DFT results

Formula & Case & Method & Kinetic energy of the GeH along the normal (at 205.89 fs) [eV] & Kinetic energy of the GeH along the normal (at 269.44 fs) [eV] & Kinetic energy of the GeH along the normal (at 344.25 fs) [eV] \\
\hline
Si0.5Ge0.5(100)-(2×1), with one H on each dimer atom & recoil ejection of GeH from the surface, kick 50° from the outward normal at a random open azimuth to the group GeH as a whole, which has 2 Ge-Ge and 1 Ge-Si bonds to the surface and whose Ge lies 1.45 Å below the highest atom, 1.22 nm² cell at 0 K, one trajectory after a recoil of 9.039 eV & r2SCAN molecular dynamics & 0.33 & 0.19 & 0.16 \\